Simulation summary

HRhS2 (Pmn21) (-1% biaxial strain in the (010) plane) was studied in r2SCAN+D3(BJ), where its softest optical mode frequency at q = 0 (negative if unstable) equals 98.80 cm⁻¹.
Within DFT (r2SCAN), Si3Ge2Sn (P3m1) (remark: without LO-TO splitting) is found to have a top zone-centre optical mode of 474 cm⁻¹.
Ge2Si3C3 (P3m1) (+4.5% shear strain between [11-20] and [1-100]) was studied in MS-PBEl, where its density of states within about 0.2 eV of the Fermi energy equals 0.229 states/eV per atom, its strain energy equals 8.793 meV/atom and its stress in shear equals 4.968 GPa.
orthorhombic CSi$_{5}$Sn$_{2}$ (Cmm2, #35) was studied in hybrid DFT (HSE06) (remark: doubtful: it includes the strain energy of another functional's geometry), where its formation enthalpy equals 0.38 eV atom⁻¹.
Within hybrid DFT (HSE06), orthorhombic Ba$_{2}$Co$_{3}$MnSb$_{4}$ (C222, #21) is found to have a density of states within about 0.4 eV of the Fermi energy of 0.343 states/eV per atom, a spin polarisation in the vicinity of the Fermi level of -10.37 % and a largest atomic spin magnetic moment of 4.101 Bohr magnetons.
Within DFT (LDA), rhombohedral Al$_{2}$In$_{3}$P$_{4}$Sb (R3m, #160) is found to have a density of states within about 0.2 eV of the Fermi energy of 0.071 states/eV per atom.
Within mBEEF, rhombohedral Ba$_{3}$GeOS$_{4}$ (R3m, #160) is found to have an average electron effective mass of 0.67 mₑ.
Within rev-vdW-DF2, trigonal IrLiS$_{2}$ (P-3m1, #164) is found to have an elastic tensor component C$_{13}$ of 38.72 GPa, an elastic tensor component C$_{33}$ of 89.29 GPa, an elastic tensor component C$_{44}$ of 32.65 GPa, an isotropic Poisson ratio (VRH) of 0.259, an aggregate compressional wave velocity V$_{P}$ of 4.493 km s⁻¹ and a transverse elastic wave velocity in the polycrystal of 2.564 km s⁻¹.
Within PET-OMAD-S (machine-learned potential), monoclinic BiK$_{2}$S$_{4}$Y (P2/m, #10) (+2.25% uniaxial strain along [100], other dimensions held) (remark: without LO-TO splitting) is found to have a top zone-centre optical mode of 255 cm⁻¹.
Within DFT (r2SCAN), triclinic Ge$_{4}$P$_{4}$Ru (P1, #1) (-1.5% biaxial strain in the (001) plane) is found to have a strain energy of 6.067 meV/atom and a half-trace of the in-plane stress tensor (compression negative) of -3.650 GPa.
orthorhombic NbPt (Pmma, #51) (+0.8% uniaxial strain along [001]) was studied in DFT (r2SCAN) (remark: without LO-TO splitting), where its top zone-centre optical mode equals 203 cm⁻¹.
hexagonal AsCuZn (P6$_{3}$mc, #186) was studied in DFT (r2SCAN), where its softest optical mode frequency at q = 0 (negative if unstable) equals 36.88 cm⁻¹.
trigonal Al$_{2}$Se$_{3}$Te$_{2}$Zn$_{2}$ (P-3m1, #164) was studied in r2SCAN+D3(BJ), where its formation enthalpy equals -0.61 eV atom⁻¹.
RaCd2Sb2 (P-3m1) (at 2 GPa) was studied in hybrid DFT (HSE06) (remark: without LO-TO splitting), where its top zone-centre optical mode equals 144 cm⁻¹.
cubic F$_{6}$RbTc (Fm-3m, #225) (+1% biaxial strain in the (110) plane) was studied in DFT (r2SCAN), where its D$_{calc}$ equals 2.390 g/cc, its average nearest-neighbour interatomic distance equals 1.991 angstrom, its d$_{min}$(Rb–first shell) equals 2.801 angstrom, its longest Rb–X distance (X = first-shell neighbor) equals 2.849 angstrom and its (110) out-of-plane strain equals -1.047 %.
cubic Co$_{7}$Rh (Fm-3m, #225) was studied in DFT (r2SCAN), where its D$_{calc}$ equals 9.385 g/cc, its average nearest-neighbour interatomic distance equals 2.526 angstrom, its lattice parameter a equals 7.145 angstrom and its average distance from the Co site to its 12 nearest neighbors equals 2.526 angstrom.
Within hybrid DFT (HSE06), Sr2SiO4 (Fddd) is found to have a mean atomic volume of 15.1 A^3/atom.
Within HSE12s+SOC, tetragonal GeNb$_{4}$Sc$_{4}$Sn$_{3}$ (I4mm, #107) is found to have a theoretical energy gap of 0.00 eV.
Within DFT (r2SCAN), orthorhombic CaHf$_{2}$O$_{6}$Pb (Imm2, #44) is found to have a mean atomic volume of 13.4 A^3/atom.
Within OFR2, tetragonal As$_{2}$B$_{3}$Sb (I-4m2, #119) (-1% biaxial strain in the (001) plane) is found to have a strain energy of 2.650 meV/atom and a half-trace of the in-plane stress tensor (compression negative) of -2.752 GPa.
Within PET-OMat-S (machine-learned potential), HfMoGe2 (Imm2) is found to have a formation enthalpy of -0.13 eV atom⁻¹.
Mo2RuNi (Cmmm) was studied in revTPSS, where its mean atomic volume equals 13.7 A^3/atom.
Within DFT (LDA), monoclinic InN$_{6}$Sc$_{4}$Y (Pm, #6) (remark: doubtful: it includes the strain energy of another functional's geometry) is found to have an energy relative to the composition-weighted average of Sc$_{5}$InN$_{6}$ and Y$_{5}$InN$_{6}$ in their P2/m forms of 24.49 meV/atom.
SC16 GaAs (Pa-3) (+1% uniaxial strain along [001]) was studied in hybrid DFT (HSE06), where its theoretical energy gap equals 0.00 eV. Measurements on unstrained GaAs (phase not stated) find a band gap of 1.42 eV (crystalline material).
Within PET-OMat-S (machine-learned potential), tetragonal Co$_{2}$Si$_{2}$Ti (I4/mmm, #139) is found to have a softest optical mode frequency at q = 0 (negative if unstable) of 156.0 cm⁻¹.
monoclinic Mg$_{4}$S$_{4}$SeTeZn$_{2}$ (Cm, #8) (+3% shear strain between [001] and [010]) was studied in M06-HF, where its theoretical energy gap equals 7.85 eV.
B2 CoFe (+2.4% biaxial strain in the (110) plane) was studied in MACE-MPA-0 (machine-learned potential), where its softest optical mode frequency at q = 0 (negative if unstable) equals 200.0 cm⁻¹.
Within hybrid DFT (HSE06), trigonal Mo$_{2}$Nb$_{4}$W$_{3}$ (P-3m1, #164) is found to have a formation enthalpy of -0.10 eV atom⁻¹.
PtSn (Pnma) was studied in MACE-MPA-0 (machine-learned potential), where its frequency of the highest optical mode at Γ in the computed cell equals 171.3 cm⁻¹.
Within RPA@r2SCAN, hexagonal CCsFO$_{3}$Pb (P-6m2, #187) is found to have a formation enthalpy of -1.90 eV atom⁻¹.
rhombohedral GeO$_{3}$Zn (R-3c, #167) was studied in DFT (r2SCAN), where its mean atomic volume equals 11.1 A^3/atom.
Within hybrid DFT (HSE06), monoclinic Ge$_{3}$O$_{8}$Ti (C2/m, #12) is found to have a theoretical minimum direct band gap of 3.796 eV.